First-principles data

SevenNet-0 (machine-learned potential) gives Ca2 S1 Se4 Zn3 [No. 160] an enthalpy of formation of -1.07 eV atom⁻¹.

r2SCAN+D3(BJ) predicts that S9 Sn4 Te1 Zr1 [No. 156] has an enthalpy of formation of -0.78 eV atom⁻¹.

PBEsol gives Au1 Br4 K5 [No. 12] an enthalpy of formation of -1.48 eV atom⁻¹.

rev-vdW-DF2 predicts that Al2 Po4 Sr1 [No. 97] has an enthalpy of formation of -0.62 eV atom⁻¹.

PET-MAD-S 1.6 (machine-learned potential) predicts that MgAl2SnAs4 [I-42m] has an enthalpy of formation of -0.49 eV atom⁻¹.

r2SCAN+SOC gives Ga1 N4 Sc2 Y1 [No. 12] an enthalpy of formation of -1.52 eV atom⁻¹.

r2SCAN predicts that Cd1 S1 Se2 Zn2 [No. 44] has an enthalpy of formation of -0.83 eV atom⁻¹.

PET-OMat-S (machine-learned potential) gives Ge1 Mg2 Se4 [No. 121] an enthalpy of formation of -0.80 eV atom⁻¹.

PET-OMAD-S (machine-learned potential) predicts that AgZr6Sn [P-6m2] has an enthalpy of formation of -0.20 eV atom⁻¹.

SevenNet-l3i5 (machine-learned potential) gives Al1 S1 Se3 W1 [No. 38] an enthalpy of formation of -0.38 eV atom⁻¹.

mBEEF predicts that Ca1 S4 W1 [No. 88] has an enthalpy of formation of -0.99 eV atom⁻¹.

LDA gives As1 Si1 Ta1 [No. 129] an enthalpy of formation of -0.59 eV atom⁻¹.

PBEsol gives Ba1 La2 Mg3 [No. 123] an enthalpy of formation of -0.07 eV atom⁻¹.

LDA predicts that Ba3 S1 Se2 [No. 71] has an enthalpy of formation of -2.13 eV atom⁻¹.

PET-OMat-S (machine-learned potential) gives B1 Mg2 N3 Zn1 [No. 194] an enthalpy of formation of -0.76 eV atom⁻¹.

PET-OMat-S (machine-learned potential) gives As1 K3 Na6 P2 [No. 71] an enthalpy of formation of -0.30 eV atom⁻¹.

LDA gives As2 Hf1 Ni2 [No. 164] (remark: doubtful: it includes the strain energy of another functional's geometry) an enthalpy of formation of -0.61 eV atom⁻¹.

RPA@r2SCAN predicts that HfSnS3Se [Cm] has an enthalpy of formation of -1.17 eV atom⁻¹.

HSE06 predicts that C1 N1 Nb1 Zr1 [No. 51] (remark: doubtful: it includes the strain energy of another functional's geometry) has an enthalpy of formation of -1.16 eV atom⁻¹.

r2SCAN+rVV10 predicts that B2 H2 O3 Sn1 [No. 157] has an enthalpy of formation of -1.51 eV atom⁻¹.

PBEsol predicts that Sc2Ti2SiGe [Imma] has an enthalpy of formation of -0.76 eV atom⁻¹.

PET-MAD-S 1.6 (machine-learned potential) predicts that N8 Sc5 Y3 [No. 166] has an enthalpy of formation of -2.09 eV atom⁻¹.

PET-MAD-S 1.6 (machine-learned potential) predicts that Ti1 Zn1 [No. 123] has an enthalpy of formation of -0.25 eV atom⁻¹.

HSE06 gives C1 In2 Ti6 [No. 123] (remark: doubtful: it includes the strain energy of another functional's geometry) an enthalpy of formation of -0.40 eV atom⁻¹.